Crystal & Symmetry & System & Theory & Remark & Result \\
\hline
SnCdTe₂ & R3̄m & neutral V(Sn), 28-atom simulation cell & PBEsol & - & DOS near E_F (about ±0.4 eV) 0.285 states/eV per atom \\
β-Sn & I41/amd & (001) surface, 11.3 Å film & PBE & - & DOS near E_F (about ±0.4 eV) 0.531 states/eV per atom \\
Li₂PbIn & P4/mmm & neutral Bᵢ, 32-atom simulation cell & revPBE & - & DOS near E_F (about ±0.4 eV) 0.332 states/eV per atom \\
BaPbV2Se6 & P-6m2 & - & PBE & - & DOS near E_F (about ±0.4 eV) 0.682 states/eV per atom; spin polarization near the Fermi level 61.71 %; largest on-site spin moment 0.996 Bohr magnetons \\
FeI₃ (ferric iodide) & P3̄1m & - & rev-vdW-DF2 & - & DOS near E_F (about ±0.4 eV) 0.859 states/eV per atom; spin polarization near the Fermi level -54.39 %; largest on-site spin moment 1.056 Bohr magnetons \\
Nb₂STeSe₂ & - & two-dimensional structure & optB86b-vdW & - & DOS near E_F (about ±0.4 eV) 0.682 states/eV per atom \\
ordered Sn₀.₅Ge₀.₅ & P3̄m1 & P(Ge) (next to 1 Ge and 3 Sn), x_P = 25% & optB88-vdW & - & DOS near E_F (about ±0.4 eV) 0.204 states/eV per atom \\
Mn₂Al₅ & P4/mbm & - & LDA & - & DOS near E_F (about ±0.4 eV) 0.494 states/eV per atom; spin polarization near the Fermi level -21.84 %; largest on-site spin moment 2.261 Bohr magnetons \\
ZrTi7N4 & Amm2 & neutral N vacancy (site 1 of 3), 24-atom cell & PBEsol+SOC & - & DOS near E_F (about ±0.4 eV) 0.661 states/eV per atom \\
SnSi₂Ge₃ & P3m1 & - & PBE & - & DOS near E_F (about ±0.4 eV) 0.085 states/eV per atom \\
Ti₂Ru₂IrRhAl₂ & I4mm & - & PBEsol & - & DOS near E_F (about ±0.4 eV) 0.289 states/eV per atom \\
WC-type niobium mononitride & - & C(N), 1 of 18 replaced & PBEsol & - & DOS near E_F (about ±0.4 eV) 0.186 states/eV per atom \\
TaWC2 & Pmm2 & - & rev-vdW-DF2 & - & DOS near E_F (about ±0.4 eV) 0.582 states/eV per atom \\
RhCuAl₄ & I422 & Au(Rh), 1 of 4 replaced & PBE & - & DOS near E_F (about ±0.4 eV) 0.407 states/eV per atom \\
NbWS₄ & - & Sc(Nb) in a sheet, 1 of 6 replaced & GFN1-xTB (tight binding) & - & DOS near E_F (about ±0.4 eV) 0.507 states/eV per atom \\
InGa2N2Sb & Cm & - & PBEsol & - & DOS near E_F (about ±0.4 eV) 0.197 states/eV per atom \\
312 MAX phase Ti₃C₂Ge & - & Nb(Ti) (6-fold site), 1 of 24 replaced & LAK & - & DOS near E_F (about ±0.4 eV) 0.298 states/eV per atom \\
spinel LiTi₂O₄ & - & B(O), x_B = 12.5% & PBEsol & - & DOS near E_F (about ±0.4 eV) 0.329 states/eV per atom \\
perovskite MgCNi₃ & - & neutral V(C), 35-atom simulation cell & PBE & - & DOS near E_F (about ±0.4 eV) 0.672 states/eV per atom; spin polarization near the Fermi level -3.73 %; largest on-site spin moment 0.165 Bohr magnetons \\
C15 Laves phase BaPd₂ & Fd3̄m & Cu(Pd), 1 of 16 replaced & r²SCAN & doubtful & DOS near E_F (about ±0.4 eV) 0.290 states/eV per atom \\
GeSi2C3 & Cm & - & rSCAN & - & DOS near E_F (about ±0.4 eV) 0.189 states/eV per atom \\
IrCo3 & P-6m2 & - & PBEsol & - & DOS near E_F (about ±0.4 eV) 1.163 states/eV per atom; spin polarization near the Fermi level -13.74 %; largest on-site spin moment 1.724 Bohr magnetons \\
Ru₂Al₃ & I4/mmm & - & LDA & - & DOS near E_F (about ±0.4 eV) 0.321 states/eV per atom \\
W₂B (ditungsten boride) & I4/mcm & - & TPSS & - & DOS near E_F (about ±0.4 eV) 0.545 states/eV per atom \\